Calculated properties

When Si(GeH₃)(SiH₃)(OH)-H + HF₂⁻ (aqueous Si-H cleavage, SiGe cluster model) (3 additional explicit water molecules, 1 M etchant, associative mechanism) is calculated with LC-ωPBE-D3(BJ)/SMD//B3LYP-D4 (remark: this method missed its lab check), the overall free-energy barrier ΔG‡ (25 °C, largest climb from the reactants or any earlier minimum) is 61.0 kJ mol⁻¹ and the decadic logarithm of the Eyring–Polanyi rate per bond in s⁻¹ at 25 °C with etchant at 1 mol dm⁻³ is 2.1.

When an O atom (bonded to 1 In and 3 Zn; 3.59 Å from the defect) at an O vacancy holding one H (charge +1; as H on metal; the missing O was bonded to 3 In and 1 Zn; nearest metals Zn at 1.6 Å, In at 2.1 Å, In at 2.6 Å, Zn at 3.0 Å and In at 3.0 Å) in amorphous 5:1:3 indium-gallium-zinc oxide is calculated with HSE06 on r2SCAN geometries (remark: such values missed their lab check; a learned potential made the glass), the ¹⁷O quadrupolar coupling constant C_Q is 3.01 MHz.

We ran DFT (r2SCAN) on an O atom (bonded to 2 In and 1 Zn; to 2 In and 2 Zn without the defect; 3.36 Å from the defect) at an O vacancy (charge 0; the missing O was bonded to 1 In and 3 Zn; nearest metals In at 1.5 Å, Zn at 1.5 Å, Zn at 2.4 Å, Zn at 2.9 Å and In at 3.5 Å) in amorphous 5:1:6 indium-gallium-zinc oxide (remark: not checked against measurements; a learned potential made the glass; it may ionize in a larger cell; with the core hole its sign may differ) and found that its initial-state O 1s core-level binding energy shift relative to the O average in the defect-free film is -0.53 eV and its initial-state contribution to the O 1s binding energy shift, referenced to the same atom with no defect present is -0.38 eV.

We ran DFT (r2SCAN) on a Zn atom (neighbours O at 1.93, 1.94, 1.95 and 2.05 Å; nearest metal Zn at 2.86 Å; 5.04 Å from the defect) at an O vacancy (charge +1; the missing O was bonded to 2 Ga and 1 Zn; nearest metals Ga at 1.8 Å, Zn at 2.1 Å, Ga at 2.6 Å, Zn at 3.2 Å and Ga at 3.5 Å) in amorphous Ga-Zn oxide (Ga:Zn = 1:1) (remark: a learned potential made the glass; this form is never the stable one in HSE06) and found that its integrated s spin density within the atom's PAW sphere is 0.003 electrons, its p-orbital spin population in the atom's PAW sphere is 0.004 electrons and its d spin density integrated over the atom's PAW sphere is 0.004 electrons.

We ran rev-vdW-DF2 on Ru on W's site in free-standing monolayer 2H-WSe2 (remark: not checked against measurements) and found that its E^f[D^0] with hcp Ru and bcc W as reservoirs is 1.98 eV.

We ran r2SCAN-D4//PBE0-D3(BJ) on the gas-phase reaction GaH2(NiPr2) → GaH2 + NiPr2 (remark: not checked against measurements) and found that its bond dissociation energy at 298 K (as an enthalpy) is 308.0 kJ mol⁻¹.

When the reaction Hf(NMe2)4 → C8H23HfN4* + H* (by C-H scission; Hf(NMe2)4 = tetrakis(dimethylamido)hafnium) at a full inhibitor layer of ethanethiol (bound by EtSH → C2H5S* + ½ H2; 6.1 per nm²), less one molecule per cell, on bare (111) face of copper (A = 1.48 nm², P = 10 Pa) is calculated with transition-state theory on rev-vdW-DF2//r2SCAN+rVV10 (remark: not checked against measurements; a product has no bond to the surface, and might desorb; an unconfirmed saddle; assumes that the H is carried off; with estimated vibrations), the log10 of the site-normalized net reaction rate in s⁻¹ at 150 °C, with competing channels neglected is -15.6, the log10 of the site-normalized net reaction rate in s⁻¹ at 250 °C, with competing channels neglected is -13.6 and the log10 of the site-normalized net reaction rate in s⁻¹ at 350 °C, with competing channels neglected is -12.3.

We ran DFT (r2SCAN) on interstitial Pt in α-quartz SiO2 (P3221) (net spin 1 μB at charge -1 and 0 μB at charge -2, in a metastable form at charge -1) (remark: one charge is never the lowest (negative U); this method missed its lab check) and found that its (-1/-2) defect level above the top of the valence band is 3.56 eV and its (-1/-2) defect level below the bottom of the conduction band is 3.04 eV.

We ran B3LYP-D4/C-PCM on the first transition state (TS1) in the aqueous reaction of H2O with Si(NH₂)₃-NHSi(CH₃)₃ (SiCN model cluster, Si-N bond cleavage) (3 further explicit waters, in pure water, associative path; at this point: Si-O forms) and found that its distance between the central Si and the leaving N is 1.727 Å, its abs(ν_imag) is 121 cm⁻¹, its bond-forming Si–O distance is 2.521 Å and its angle between the forming bond and the leaving-group bond is 175 deg.

We ran hybrid DFT (HSE06) on the P_{Ge}-V_{Si} associate in zinc-blende SiGe (an ordered alloy, charge 0, spin 1/2, about Cs symmetry, nucleus: Si with 4 Ge at 2.40 to 2.41 Å, 6.1 Å from the atom with the most spin, mean of 2 alike) (remark: the isotropic part lacks core polarization) and found that its isotropic ²⁹Si hyperfine parameter A_iso is -11.7 MHz and its axial component b of the ²⁹Si hyperfine tensor (A∥ = a + 2b) is -2.40 MHz.

We ran DFT (r2SCAN) on interstitial H in 4H-SiC (P63mc) (4H polytype, charge -1, C3v symmetry, local vibrational mode: the highest of 2) and found that its ν_harm is 1494 cm⁻¹, its ω_harm (96-site cell, 1 k-point) is 1496 cm⁻¹ and its harmonic vibrational frequency of the deuterated defect (H → D) is 1097 cm⁻¹.

When an In atom (bonded to 6 O; 3.91 Å from the defect) at interstitial H (charge +1; as a hydroxyl; nearest metals Ga at 2.4 Å, Zn at 2.5 Å, Ga at 2.5 Å, Ga at 2.8 Å and In at 2.9 Å) in amorphous 2:2:1 indium-gallium-zinc oxide is calculated with LAK on r2SCAN geometries (remark: such values missed their lab check, which had only other elements; a learned potential made the glass; includes a lasting rearrangement of the glass; the sign means little, as η is near 1), the nuclear quadrupole interaction constant C_Q(¹¹⁵In) is -117 MHz.

When pseudomorphic Ir on bare TiC(100) (2 monolayers) is calculated with r2SCAN+rVV10, the WF is 5.87 eV, the shortest adlayer–C(substrate) interatomic distance, first adlayer is 1.99 Å, the QTAIM (Bader) charge per atom of the first layer is -0.05 e, the abs(m_s) per atom in the topmost layer, Hirshfeld partitioning is 0.00 Bohr magnetons and the d-band center of the topmost atomic layer (E_F = 0) is -1.96 eV.

When interstitial O in amorphous Ga-Zn oxide (Ga:Zn = 1:5) is calculated with hybrid DFT (HSE06) (remark: a learned potential made the glass; not checked against measurements, and a related check on crystals missed), the spread (1σ) of the 0/-2 defect transition level over sites is 0.11 eV and the width (standard deviation) of the distribution over sites of VBM-referenced (0/-2) transition levels is 0.12 eV.

We ran DFT-PBEsol on silicon atoms randomly occupying tungsten lattice sites in tetragonal W₂N (I4₁/amd, #141) (concentration 18% on the tungsten sublattice, 12.0 per 100 sites overall) (remark: many defects may have changed form on relaxing; not fully relaxed) and found that its theoretical density is 15.3 g/cm3 and its (V − V_perfect)/V_perfect at equal number of lattice sites (uncertainty ≥ 0.5 pp) is -0.4 %.

When a full inhibitor layer of (dimethylamino)trimethylsilane (bound by SiMe3(NMe2) → SiC5H14N* + ½ H2) on bare (110) face of tungsten (1.48 nm² surface unit cell, packing density 2.0 molecules/nm²) is calculated with r2SCAN+rVV10 (remark: this method missed its lab check on layers' densities and losses), the mean ΔE_r per molecule is -1.43 eV and the re-adsorption reaction energy of the least strongly bound molecule is -1.31 eV.

When tetrakis(ethylmethylamido)hafnium adsorbed on H/Si(100)-(2×1) at one H per dimer atom (1.18 nm² periodic slab model) is calculated with r2SCAN+rVV10 (remark: not checked against measurements), the non-dissociative adsorption energy (negative if bound) is -0.79 eV.

We ran HSE06 ΔSCF on r2SCAN geometries on an O atom (neighbours Ga at 1.79 Å (which has 4 O), Zn at 1.93 Å (4 O), Zn at 1.99 Å (4 O); 3.57 Å from the defect) at an O vacancy holding one H (charge +1; as H on metal; the missing O was bonded to 1 In, 2 Ga and 1 Zn; nearest metals Ga at 1.8 Å, Zn at 1.9 Å, In at 2.6 Å, Ga at 2.9 Å and Ga at 3.3 Å) in amorphous 1:3:6 indium-gallium-zinc oxide (remark: not checked against measurements; a learned potential made the glass; includes a lasting rearrangement of the glass; without the cell's charged background, about 0.2 eV higher per unit of positive charge) and found that its O 1s core-level shift (CLS) from the mean O binding energy in the pristine film is -0.58 eV.

We ran transition-state theory on r2SCAN+rVV10 on the reaction Hf(OtBu)4 → C16H35HfO4* + H* (by C-H scission; Hf(OtBu)4 = tetrakis(tert-butoxo)hafnium) at a full inhibitor layer of butylphosphonic acid (bound by BuPO3H2 → PC4H10O3* + ½ H2; 5.7 per nm²), less one molecule per cell, on bare (0001) face of ruthenium (A = 1.57 nm², P = 10 Pa) (remark: not checked against measurements; from a constrained structure, not a true saddle; the reference layer relaxed to a lower form; with estimated vibrations) and found that its Arrhenius activation energy of the surface reaction starting from the adsorbed state at 250 °C is 3.64 eV, its log10(A / s⁻¹) for the reaction from the adsorbed state at 250 °C is 11.4, its log10(k/s⁻¹) from the adsorbed state at 250 °C is -23.7 and its log10 of the reactive sticking probability at 250 °C is -37.1.

When an O atom (bonded to 1 In, 1 Ga and 1 Zn; 3.06 Å from the defect) at an O vacancy (charge +2; the missing O was bonded to 3 Ga; nearest metals Ga at 2.0 Å, Ga at 2.1 Å, Ga at 2.2 Å, Ga at 2.9 Å and Ga at 3.5 Å) in amorphous 1:4:1 indium-gallium-zinc oxide is calculated with DFT (r2SCAN) (remark: such values missed their lab check; a learned potential made the glass; includes a lasting rearrangement of the glass), the ¹⁷O quadrupolar coupling constant C_Q is 4.58 MHz and the EFG asymmetry parameter η is 0.44.

When the surface reaction CH₂CC* + O* ⟶ CHCC* + OH* on the Mo(110) slab is calculated with r2SCAN+rVV10//rev-vdW-DF2 (remark: the same calculation in rev-vdW-DF2 missed its lab check), the activation barrier with respect to the separately adsorbed reactants is 1.47 eV.

When the Si_{Hf}-Cuᵢ associate in monoclinic HfO₂ (charge -1, C1 symmetry, local vibrational mode: the highest of 2, mainly a stretch of O-Si) is calculated with PBEsol at r2SCAN's lattice (remark: its lab check passed, but had no case like this; may lie within the host's longitudinal optical band), the ν_harm is 828 cm⁻¹.

We ran rev-vdW-DF2//r2SCAN+rVV10 on the reaction [C6H4S]H* + RuO4 → [C6H4S]ORuO2(OH)* at a full inhibitor layer of benzenethiol (bound by PhSH + NH2* → C6H5S* + NH3; 3.4 per nm²), less one molecule per cell, on a-Si₃N₄ slab terminated by NH₂ (4.3 nm⁻²) and NH (4.3 nm⁻²) (1.16 nm² periodic slab model) (remark: not checked against measurements; from a constrained structure, not a true saddle; its edge-sharing tetrahedra may be unusually reactive; one patch of a glass that a learned potential made; the slab has a lower form; the true top may be higher) and found that its TS energy relative to separated reactants is 0.30 eV and its reaction barrier from the adsorbed state is 0.70 eV.

When a parallel bilayer of MoSe2 on WSe2 midway between AbA BcB and AbA CaC stacking (anions in capital letters, lowest plane first, strained to remove the lattice mismatch, gate-doped equally from both sides, carrier distribution at 300 K, atoms not allowed to move) is calculated with DFT (LDA) (remark: not checked against measurements), the electronic free energy vs. AbA BcB stacking (p = 3×10¹³ cm⁻²) is 22.12 meV per unit cell, the electronic free energy vs. AbA BcB stacking (p = 1×10¹³ cm⁻²) is 21.04 meV per unit cell, the electronic free energy vs. AbA BcB stacking (p = 0.3×10¹³ cm⁻²) is 20.56 meV per unit cell, the electronic free energy relative to AbA BcB stacking with no carriers is 20.34 meV per unit cell, the F_el − F_el(AbA BcB) at 0.3×10¹³ electrons per cm² is 20.29 meV per unit cell and the F_el − F_el(AbA BcB) at 1×10¹³ electrons per cm² is 20.17 meV per unit cell.